DFT-PBE gives B82 Ni2In (remark: doubtful) a density of states within about 0.2 eV of the Fermi level of 0.618 states/eV per atom.

DFT-PBE gives monoclinic Al1 Ga5 N5 P1 (Cm, monoclinic) (under uniaxial strain of +0.5% in the [010] direction) a lattice constant a of 12.26 Å, a lattice constant b of 3.334 Å, a lattice constant c of 7.915 Å, a density of 5.094 g/cm³, a mean distance to the nearest neighbour of 1.991 Å and a shortest distance from N to its first shell of neighbours of 1.935 Å.